{"formula": "Cu2InGaO4", "sg": "Pmma", "case": "+1.5% uniaxial strain along [001]", "xc": "DFT-PBE", "lattice parameter a [Å]": 11.59, "unit cell dimension b [Å]": 3.171, "unit cell dimension c [Å]": 5.639, "mass per unit volume [g/cm³]": 6.019, "nearest-neighbor distance averaged over all atoms [Å]": 1.923, "minimum first-shell coordination distance d_min of Cu [Å]": 1.861}
{"formula": "tetragonal ordered Sr0.5Ca1.5MnO4", "sg": "P4mm, tetragonal", "xc": "PBE+U", "lattice parameter a [Å]": 3.765, "unit cell dimension c [Å]": 12.09}
{"formula": "orthorhombic ZnMg5O6", "sg": "Cmmm, orthorhombic", "case": "at 5 GPa", "xc": "DFT-PBEsol", "lattice parameter a [Å]": 4.181, "unit cell dimension b [Å]": 12.55, "unit cell dimension c [Å]": 4.181, "mass per unit volume [g/cm³]": 4.283, "nearest-neighbor distance averaged over all atoms [Å]": 2.081, "minimum first-shell coordination distance d_min of Zn [Å]": 2.090}
{"formula": "orthorhombic ordered MnSe0.5Te0.5", "sg": "C222, orthorhombic", "case": "+2% strain applied along the [001] axis", "xc": "DFT-PBEsol", "lattice parameter a [Å]": 5.752, "unit cell dimension b [Å]": 5.916, "unit cell dimension c [Å]": 6.039, "mass per unit volume [g/cm³]": 5.115, "nearest-neighbor distance averaged over all atoms [Å]": 2.514, "minimum first-shell coordination distance d_min of Te [Å]": 2.650}
{"formula": "tetragonal Tl2Ni3CrSe4", "sg": "P-4m2, tetragonal", "case": "+0.5% strain applied along the [001] axis", "xc": "DFT-PBE", "lattice parameter a [Å]": 3.912, "unit cell dimension c [Å]": 14.17, "mass per unit volume [g/cm³]": 7.295, "nearest-neighbor distance averaged over all atoms [Å]": 2.581, "minimum first-shell coordination distance d_min of Cr [Å]": 2.422, "longest Cr bond length in the first coordination shell [Å]": 2.766}
{"formula": "trigonal HfMgCu2Se4", "sg": "P-3m1, trigonal", "xc": "DFT-PBEsol", "lattice parameter a [Å]": 3.760, "unit cell dimension c [Å]": 15.06, "mass per unit volume [g/cm³]": 5.817, "nearest-neighbor distance averaged over all atoms [Å]": 2.332}
{"formula": "Zn2In2S5", "case": "sheet", "xc": "DFT-PBE", "lattice parameter a [Å]": 3.904, "nearest-neighbor distance averaged over all atoms [Å]": 2.413, "out-of-plane distance between the outermost atoms [Å]": 12.72, "minimum first-shell coordination distance d_min of In [Å]": 2.489, "longest In bond length in the first coordination shell [Å]": 2.728}
{"formula": "cubic perovskite NbSrO3", "sg": "Pm-3m, cubic", "xc": "DFT-PBEsol", "lattice parameter a [Å]": 4.018, "mass per unit volume [g/cm³]": 5.850, "nearest-neighbor distance averaged over all atoms [Å]": 2.175, "minimum first-shell coordination distance d_min of Sr [Å]": 2.841, "longest Sr bond length in the first coordination shell [Å]": 2.841, "experimental value": "a = 4.023 Å (cubic perovskite)"}
{"formula": "wurtzite GaN", "sg": "P63mc", "case": "+1.5% biaxial strain in the (11-20) plane", "xc": "DFT-PBEsol", "lattice parameter a [Å]": 3.212, "unit cell dimension c [Å]": 5.263, "mass per unit volume [g/cm³]": 5.987, "nearest-neighbor distance averaged over all atoms [Å]": 1.955, "minimum first-shell coordination distance d_min of Ga [Å]": 1.955, "longest Ga bond length in the first coordination shell [Å]": 1.973, "experimental value": "unstrained GaN (wurtzite, P63mc): density = 6.15 g/cm³; unstrained GaN (α, P63mc): a = 3.189, c = 5.184 Å"}
{"formula": "CoNiSi4", "sg": "R-3m", "xc": "DFT-PBEsol", "lattice parameter a [Å]": 3.771, "unit cell dimension c [Å]": 18.49, "mass per unit volume [g/cm³]": 5.032, "nearest-neighbor distance averaged over all atoms [Å]": 2.291, "minimum first-shell coordination distance d_min of Co [Å]": 2.276, "longest Co bond length in the first coordination shell [Å]": 2.298}
{"formula": "W2SSe3", "sg": "P3m1", "xc": "rev-vdW-DF2", "lattice parameter a [Å]": 3.268, "unit cell dimension c [Å]": 12.92, "mass per unit volume [g/cm³]": 8.848, "nearest-neighbor distance averaged over all atoms [Å]": 2.504, "minimum first-shell coordination distance d_min of W [Å]": 2.430, "longest W bond length in the first coordination shell [Å]": 2.547}
{"formula": "monoclinic Ta2ScLaO8", "sg": "Cm, monoclinic", "case": "-1% strain applied along the [100] axis", "xc": "DFT-PBEsol", "lattice parameter a [Å]": 14.81, "unit cell dimension b [Å]": 3.896, "unit cell dimension c [Å]": 5.502, "mass per unit volume [g/cm³]": 7.064, "nearest-neighbor distance averaged over all atoms [Å]": 1.979, "minimum first-shell coordination distance d_min of Ta [Å]": 1.836}
{"formula": "Bi2RuFeO6", "sg": "Cm", "xc": "DFT-PBE", "lattice parameter a [Å]": 5.772, "unit cell dimension b [Å]": 5.629, "unit cell dimension c [Å]": 8.348, "mass per unit volume [g/cm³]": 8.223, "nearest-neighbor distance averaged over all atoms [Å]": 2.035, "conventional unit-cell parameter β [deg]": 92.54}
{"formula": "Ti2WCr2B5", "sg": "R-3m", "xc": "DFT-PBE", "lattice parameter a [Å]": 3.084, "unit cell dimension c [Å]": 37.68}
{"formula": "orthorhombic ordered Hf0.5Ti0.5TaSi2", "sg": "Pmm2, orthorhombic", "xc": "DFT (LDA)", "lattice parameter a [Å]": 2.966, "unit cell dimension b [Å]": 8.332, "unit cell dimension c [Å]": 5.031, "mass per unit volume [g/cm³]": 9.355, "nearest-neighbor distance averaged over all atoms [Å]": 2.663}
{"formula": "tetragonal ScYN2", "sg": "P4/mmm, tetragonal", "xc": "DFT-PBEsol", "lattice parameter a [Å]": 3.315, "unit cell dimension c [Å]": 4.674, "mass per unit volume [g/cm³]": 5.232, "nearest-neighbor distance averaged over all atoms [Å]": 2.337}
{"formula": "ZrSSe", "case": "ultrathin sheet", "xc": "DFT-PBEsol", "lattice parameter a [Å]": 3.681, "nearest-neighbor distance averaged over all atoms [Å]": 2.587, "out-of-plane distance between the outermost atoms [Å]": 3.025, "minimum first-shell coordination distance d_min of Zr [Å]": 2.540, "longest Zr bond length in the first coordination shell [Å]": 2.681}
{"formula": "orthorhombic TlCsP2S6", "sg": "Imm2, orthorhombic", "case": "+1.2% (100) biaxial strain", "xc": "DFT-PBEsol", "lattice parameter a [Å]": 7.060, "unit cell dimension b [Å]": 9.171, "unit cell dimension c [Å]": 8.461, "mass per unit volume [g/cm³]": 3.587, "nearest-neighbor distance averaged over all atoms [Å]": 2.294, "minimum first-shell coordination distance d_min of S [Å]": 1.981}
{"formula": "alpha-quartz silica", "xc": "DFT-PBEsol", "lattice parameter a [Å]": 4.958, "unit cell dimension c [Å]": 5.452, "mass per unit volume [g/cm³]": 2.579, "nearest-neighbor distance averaged over all atoms [Å]": 1.621, "shortest interatomic distance involving Si [Å]": 1.621, "experimental value": "a = 4.916, c = 5.405 Å (quartz), density = 2.7 g/cm³ (quartz, 298 K)"}
{"formula": "zinc-blende CdTe", "sg": "F-43m", "xc": "DFT-PBE", "lattice parameter a [Å]": 6.619, "mass per unit volume [g/cm³]": 5.497, "nearest-neighbor distance averaged over all atoms [Å]": 2.866, "experimental value": "a = 6.481 Å (zincblende, 298 K), density = 5.87 g/cm³ (zincblende)"}
{"formula": "tetragonal calcium chloride", "case": "at 1.5 GPa", "xc": "DFT (r2SCAN)", "lattice parameter a [Å]": 6.317, "unit cell dimension c [Å]": 4.128, "mass per unit volume [g/cm³]": 2.238, "nearest-neighbor distance averaged over all atoms [Å]": 2.701, "minimum first-shell coordination distance d_min of Cl [Å]": 2.701, "longest Cl bond length in the first coordination shell [Å]": 2.716, "experimental value": "CaCl2 (hydrophilite, Pnnm) at ambient pressure: density = 2.152 g/cm³ (given as specific gravity)"}
{"formula": "trigonal ordered Cd0.5Zn0.5S", "sg": "P3m1, trigonal", "xc": "DFT-PBEsol", "lattice parameter a [Å]": 3.932, "unit cell dimension c [Å]": 6.518, "mass per unit volume [g/cm³]": 4.602, "nearest-neighbor distance averaged over all atoms [Å]": 2.371, "minimum first-shell coordination distance d_min of Zn [Å]": 2.315, "longest Zn bond length in the first coordination shell [Å]": 2.376}
{"formula": "rhombohedral Au5Sb", "sg": "R32, rhombohedral", "xc": "DFT-PBEsol", "lattice parameter a [Å]": 5.185, "mass per unit volume [g/cm³]": 16.89, "minimum first-shell coordination distance d_min of Sb [Å]": 2.923, "longest Sb bond length in the first coordination shell [Å]": 2.994}
{"formula": "trigonal NbTi2N3", "sg": "P-3m1, trigonal", "case": "+0.75% strain applied along the [0001] axis", "xc": "DFT-PBE", "lattice parameter a [Å]": 3.026, "unit cell dimension c [Å]": 7.580, "mass per unit volume [g/cm³]": 6.372, "nearest-neighbor distance averaged over all atoms [Å]": 2.138, "minimum first-shell coordination distance d_min of Ti [Å]": 2.120, "longest Ti bond length in the first coordination shell [Å]": 2.139}